Compound, Space group, Case, Functional, Remark, ΔHf (EF = E_VBM + Eg/2) [eV]
Al₃As₄Ga, P4̄3m, "Mg atom occupying an Al lattice site, in the growth environment that most promotes this defect", r2SCAN with HSE06 band edges, -, 0.44
Li2Pt(IO3)6, P3, "S on O's site, site 3d at 0.53 0.39 0.32, in equilibrium with the phases into which the crystal would decompose", r2SCAN with HSE06 band edges, further charges may be stable, 8.04